{"compound": "gamma-iron disilicide", "system": "+3.6% biaxial strain in the (001) plane", "method": "HSE06", "density of states within about 0.2 eV of the Fermi energy [states/eV per atom]": 0.602, "mean Fermi velocity ⟨vF⟩ [10⁵ m/s]": 5.737, "energy relative to the unstrained structure [meV per atom]": 16.18, "average in-plane normal stress (+ tensile, − compressive) [GPa]": 6.568}
{"compound": "orthorhombic In2Ga4AlP7", "space_group": "Imm2, #44", "method": "r2SCAN", "wavenumber of the lowest-lying optical phonon at the Brillouin zone centre (negative if imaginary) [cm⁻¹]": 53.36, "direction-averaged optical dielectric constant": 9.175, "orientationally averaged refractive index in the long-wavelength limit": 3.029}